Task: estimate the PET-OMAD-S (machine-learned potential) result for AlGaIn2As4 [Cm] (in the In2GaAlSb4 lattice) (remark: without LO-TO splitting).
Answer: highest zone-center phonon frequency 262 cm-1